First-principles data

antipolar Hf0.5Zr0.5O2 (orthorhombic, Pbca, No. 61) with cation-site occupancies of 12.5% Y and 6.25% Ce and a compensating O-site vacancy fraction of 3.12%, σ = 0, single SQS configuration, Hf13Zr13Y4Ce2O62 | DFT-LDA | smallest pseudocubic lattice constant 5.053 Å | intermediate-length cell edge in the pseudocubic setting 5.094 Å | largest pseudocubic lattice parameter 5.216 Å